{"compound": "substitutional N on the O site in amorphous In-Zn-O (In:Zn = 1:2)", "system": "charge +1, as N bonded to an O, with O bonded to Zn at 1.96 Å, Zn at 2.05 Å, and N bonded to Zn at 1.92 Å, In at 2.09 Å, In at 2.19 Å", "method": "r²SCAN", "remark": "a learned potential made the glass", "O-N bond length [angstrom]": 1.499, "highest harmonic vibrational frequency of the defect atoms (host fixed) [cm⁻¹]": 817, "Bader effective charge of that O [e]": -0.85, "Bader effective charge of that N [e]": -0.87}